CH<sub>3</sub>I(ads) on Ni<sub>2</sub>Al<sub>3</sub>(10-11) with Al termination
functional: detailed balance with unit sticking on rev-vdW-DF2
remark: this method missed its lab check on binding energies
log10 of the desorption rate constant in s⁻¹ (200 °C): 8.0
log10 of the desorption rate constant in s⁻¹ (300 °C): 9.1
log10 of the desorption rate constant in s⁻¹ (400 °C): 9.8